{"formula": "the fcc Cu(111) / Ti-terminated Mn5Si3-type Ti5Si3(10-10) junction", "case": "listed from the bottom up, matched at 20:3 surface cells, strained by up to 1.8%, each crystal's close-packed rows turned from the last one's by 3°", "xc": "DFT-PBEsol", "remark": "the same calculation in r2SCAN missed its lab check; an idealized interface", "work of adhesion between bottom Cu and top Ti5Si3 [J/m²]": 3.33}
{"formula": "a-InZnO (In:Zn = 1:3)", "case": "In atom (bonded to 5 O at 2.03 to 2.26 Å), pristine, quenched model 3", "xc": "DFT-r2SCAN", "remark": "such values missed their lab check, which had only other elements; a learned potential made the glass", "¹¹⁵In C_Q [MHz]": -287, "quadrupolar asymmetry parameter η_Q": 0.62}
{"formula": "amorphous SiO2 with 4.1 Si-CH3 per nm²", "case": "reaction RuO4 → RuO4* (with its Ru=O added across a bond of the surface's Si, which opens), 1.45 nm² cell", "xc": "HSE06-D3(BJ)//r2SCAN+rVV10", "remark": "r2SCAN+rVV10 missed its lab check on barriers; a lower, reacted state exists; may include the release of crowding strain; one patch of a glass that a learned potential made; the slab may have a lower form", "reaction barrier from the adsorbed state [eV]": 2.15}
{"formula": "CoCl2(10-14)", "case": "reaction Co* + 2 Cl* + 2 Hacac(g) → Co vacancy + Co(acac)2(g) + 2 HCl(g) at a top Co atom (originally bonded to 5 Cl), 1.49 nm² cell", "xc": "r2SCAN+rVV10", "remark": "this method missed its lab check on which materials etch; another spin state is close in energy", "overall reaction energy per atom removed [eV]": 2.27}
{"formula": "amorphous oxide with a metal composition of In:Ga:Zn = 2:1:2", "case": "14 O atoms (those within 4 Å of the defect) at an O vacancy holding one H (charge -1; as H on metal; the missing O was bonded to 1 In, 1 Ga and 1 Zn; nearest metals Ga at 1.8 Å, Zn at 2.0 Å, In at 2.5 Å, Zn at 3.0 Å and Zn at 3.3 Å)", "xc": "DFT-r2SCAN", "remark": "not checked against measurements; a learned potential made the glass; it may ionize in a larger cell; metals trap two of the electrons, and in HSE06 such forms are almost never as stable as charge +1; includes a lasting rearrangement of the glass; without the cell's charged background, about 0.2 eV higher per unit of positive charge", "average initial-state O 1s BE shift vs. the same atoms in the defect-free cell [eV]": 0.10}
{"formula": "non-crystalline InGaZnO4", "case": "O atom (bonded to 2 In and 1 Ga; to 2 In, 1 Ga and 1 Zn without the defect; 2.74 Å from the defect) at an O vacancy holding one H (charge +1; as H on metal; the missing O was bonded to 2 In and 2 Zn; nearest metals Zn at 1.9 Å, In at 2.0 Å, In at 2.4 Å, Zn at 2.5 Å and Zn at 3.8 Å)", "xc": "HSE06 on r2SCAN geometries", "remark": "such values missed their lab check; a learned potential made the glass", "¹⁷O QCC (C_Q) [MHz]": 5.25}
{"formula": "Ne + Rb system (two neutral atoms in free space)", "case": "lowest electronic state found, relative to the separated-atom limit", "xc": "scalar-relativistic ωB97M-V", "remark": "not checked against measurements", "interaction energy ΔE_int at 1.1 Å [eV]": 46.57, "interaction energy ΔE_int at 1.2 Å [eV]": 32.93, "interaction energy ΔE_int at 1.3 Å [eV]": 23.46, "interaction energy ΔE_int at 1.4 Å [eV]": 16.63, "interaction energy ΔE_int at 1.5 Å [eV]": 11.66, "interaction energy ΔE_int at 1.6 Å [eV]": 8.092}
{"formula": "slab model of the orthorhombic Pca21 HfO2 (011) surface (free-standing, 8 cation layers)", "case": "polar along c, each face carrying 2 H2O per 37 Å² surface cell", "xc": "LDA on r2SCAN+rVV10 geometries", "remark": "not checked against measurements; includes the effect of the field from its faces' net charge", "surface excess energy per unit area relative to the parent crystal and gaseous H2O at 0 K, averaged over both sides [J/m²]": 0.258, "ΔE vs. bulk m-phase (P21/c) and free H2O at 0 K [meV per cation]": 123.2}